DFT results

With DFT (r2SCAN), we obtain for Sc3AlSi2 (Immm) (+2.25% [100]/[010] shear strain) an avg. NN distance rNN of 2.737 Å, a distance from scandium to the closest atom in its first coordination shell of 2.759 Å and a maximum first-shell bond length around scandium of 3.217 Å.

With hybrid DFT (HSE06), we obtain for ZnCd4SSe4 (Imm2) (+1.5% [100]/[010] shear strain) an avg. NN distance rNN of 2.578 Å, a distance from cadmium to the closest atom in its first coordination shell of 2.563 Å and a maximum first-shell bond length around cadmium of 2.647 Å.

Calculations on Ba2N2I (C2/c) (with the lattice vectors of Ba2N2Br) with DFT (r2SCAN) yield an avg. NN distance rNN of 2.221 Å and a mean distance between the iodine site and the 6 closest atoms of 3.483 Å.

With hybrid DFT (HSE06), we obtain for zinc-blende BP (F-43m) (+1.5% shear strain between [110] and [001]) an avg. NN distance rNN of 1.950 Å, a distance from boron to the closest atom in its first coordination shell of 1.950 Å and a maximum first-shell bond length around boron of 1.968 Å.

Calculations on Pb2ZnSe3 (Cc) (with the lattice vectors of Cd2ZnSe3) with hybrid DFT (HSE06) yield an avg. NN distance rNN of 2.575 Å and a mean distance between the lead site and the 4 closest atoms of 2.959 Å.

Calculations on TiP (Fm-3m) (on the lattice of AlP) with DFT (r2SCAN) yield an avg. NN distance rNN of 2.524 Å and a mean distance between the titanium site and the 6 closest atoms of 2.524 Å.

Calculations on CdHgSTe (Cm) (+1.2% [010]/[001] shear strain) with DFT (r2SCAN) yield an avg. NN distance rNN of 2.620 Å, a distance from sulfur to the closest atom in its first coordination shell of 2.530 Å and a maximum first-shell bond length around sulfur of 2.640 Å.

Calculations on Lu2Pd2PBiO2 (P4mm) (with the lattice vectors of La2Pd2PBiO2) with DFT (r2SCAN) yield an avg. NN distance rNN of 2.362 Å and a mean distance between the lutetium site and the 4 closest atoms of 2.279 Å.